{"formula": "vacant O site near the boundary between non-crystalline SiO₂ and non-crystalline InGaZnO₄ (model 2)", "case": "0.4 Å from interface 1 in a-SiO₂, coordinated by 2 In and 1 Si", "xc": "HSE06", "remark": "one site in one model; includes a wider rearrangement of the stack; this method missed its lab check", "(+2/0) charge transition level above the VBM of amorphous InGaZnO₄ [eV]": 1.55, "(+2/0) charge transition level below the CBM of amorphous InGaZnO₄ [eV]": 1.07, "(+2/0) charge transition level above the VBM of amorphous SiO₂ [eV]": 3.00, "(+2/0) charge transition level below the CBM of amorphous SiO₂ [eV]": 4.47}